First-principles data

PET-MAD-S 1.6 (machine-learned potential) predicts that Sr2AlAsO6 (space group Fm-3m) (remark: without LO-TO splitting) has a top optical phonon of 779 cm⁻¹.